First-principles data

| compound | symmetry | system | method | remark | frequency up to which the spectral thermal conductivity integrates to 50% of κ_lat [THz] | phonon mean free path ℓ at which the normalised accumulated κ is 50% [nm] |
|---|---|---|---|---|---|---|
| α-alumina | R-3c | Br substitutional on O, +1 charge state, 1 × 10²⁰ defects per cm³, at 300 K within the relaxation time approximation, excluding scattering by free carriers | HSE06 (partly with r2SCAN force constants) + T-matrix and Boltzmann transport | the same calculation in r2SCAN missed its lab check on dopants that give free carriers; the defect's scattering is probably a little low | 4.2 | 46 |
| ZnInGaO4 (indium gallium zinc oxide) | R3m | Ga vacancy, ordered host, 1×10²⁰ defects per cm³ in charge state -3, at 300 K, within the RTA, excluding free-carrier scattering | r2SCAN + T-matrix and Boltzmann transport | this method missed its lab check on dopants that give free carriers; the defect's scattering is probably a little low; the real, disordered material conducts heat much less well; a lower structure may have been missed; this charge state may not be the stable one | 1.3 | 240 |
| 3C-SiC | F-43m | Sc on C's site, charge +1, Sc relaxed off the site, like an interstitial beside a vacancy, no free-carrier scattering, 1e20 defects/cm³, 300 K, relaxation-time approximation | HSE06 (partly with r2SCAN force constants) + T-matrix and Boltzmann transport | the same calculation in r2SCAN missed its lab check on dopants that give free carriers; the defect's scattering is probably a little low; may not be converged in the phonon mesh; from a small supercell, whose images affect the defect strongly | 1.9 | 3200 |
| monoclinic gallium oxide | - | Au substitutional on Ga, octahedral Ga site, +2 charge state, phonon-carrier scattering neglected, defect concentration 1×10²⁰ cm⁻³, 300 K, RTA | r2SCAN + T-matrix and Boltzmann transport | this method missed its lab check on dopants that give free carriers; the defect's scattering is probably a little low | 2.1 | 77 |
| c-boron arsenide | - | Hf substitutional on B, charge state +1, off-center Hf, free-carrier scattering neglected, defect concentration 1×10²⁰ cm⁻³, 300 K, RTA | r2SCAN + T-matrix and Boltzmann transport | this method missed its lab check on dopants that give free carriers | 1.5 | 640 |
| BN | F-43m | Sb on B's site, neutral, 1e20 defects/cm³, 300 K, relaxation-time approximation | PBEsol (partly with r2SCAN force constants) + T-matrix and Boltzmann transport | the same calculation in r2SCAN missed its lab check; from a small supercell, whose images affect the defect strongly | 11 | 61 |
| diamond-cubic germanium | - | Ti at a substitutional site, BTE-RTA at 300 K, neutral defect density of 1e20 cm^-3 | HSE06 (partly with r2SCAN force constants) + T-matrix and Boltzmann transport | the same calculation in r2SCAN missed its lab check; from a small supercell, whose images affect the defect strongly | 1.0 | 600 |
| β-silicon nitride | P63/m | C substitutional on N, N 2c site on the threefold axis, charge state -1, free-carrier scattering neglected, defect concentration 1 × 10²⁰ cm⁻³, 300 K, RTA | r2SCAN + T-matrix and Boltzmann transport | this method missed its lab check on dopants that give free carriers; the defect's scattering is probably a little low; the change in the bonds probably reaches beyond the atoms calculated; this method makes the pure crystal's conductivity far too high | 4.7 | 290 |
| zinc-blende GaP | F-43m | F on P's site, neutral, F relaxed off the site, like an interstitial beside a vacancy, 1e20 defects/cm³, 300 K, relaxation-time approximation | HSE06 (partly with r2SCAN force constants) + T-matrix and Boltzmann transport | the same calculation in r2SCAN missed its lab check | 1.2 | 720 |
| wurtzite AlN | P63mc | As on N's site, neutral, 1e20 defects/cm³, 300 K, relaxation-time approximation | r2SCAN + T-matrix and Boltzmann transport | this method missed its lab check | 3.7 | 130 |
| rock-salt magnesium oxide | - | F substitutional on O, +1 charge state, 1 × 10²⁰ defects per cm³, at 300 K within the relaxation time approximation, excluding scattering by free carriers | r2SCAN + T-matrix and Boltzmann transport | this method missed its lab check on dopants that give free carriers; the defect's scattering is probably a little low | 6.2 | 38 |
| wurtzite GaN | P63mc | Al on Ga's site, neutral, 1e20 defects/cm³, 300 K, relaxation-time approximation | PBEsol (partly with r2SCAN force constants) + T-matrix and Boltzmann transport | the same calculation in r2SCAN missed its lab check | 2.5 | 660 |
| monoclinic zirconia | P21/c | O vacancy, 4-fold coordinated O site, defect charge +2, 1e20 defects per cm³, at 300 K in the relaxation time approximation, scattering by free carriers not included | r2SCAN + T-matrix and Boltzmann transport | this method missed its lab check on dopants that give free carriers; the defect's scattering is probably a little low; the host's anharmonic force constants fit less well than usual; a lower structure may have been missed; this charge state may not be the stable one | 2.6 | 25 |
| AlSb | F-43m | Sn on Sb's site, charge -1, no free-carrier scattering, 1e20 defects/cm³, 300 K, relaxation-time approximation | PBEsol (partly with r2SCAN force constants) + T-matrix and Boltzmann transport | the same calculation in r2SCAN missed its lab check on dopants that give free carriers; the defect's scattering is probably a little low; the change in the bonds probably reaches beyond the atoms calculated | 1.2 | 510 |
| bixbyite indium oxide | - | Ge substitutional on In, S6 site of the In sublattice, net charge +1, 1x10^20 defects per cm^3, RTA solution at 300 K, ignoring scattering by free electrons and holes | r2SCAN + T-matrix and Boltzmann transport | this method missed its lab check on dopants that give free carriers; the defect's scattering is probably a little low | 1.5 | 120 |
| C (carbon) | Fd-3m | I at a substitutional site, +1 charge state, 1 × 10²⁰ defects per cm³, at 300 K within the relaxation time approximation, excluding scattering by free carriers | PBEsol (partly with r2SCAN force constants) + T-matrix and Boltzmann transport | the same calculation in r2SCAN missed its lab check on dopants that give free carriers; from a small supercell, whose images affect the defect strongly; the force constants are rough | 12 | 98 |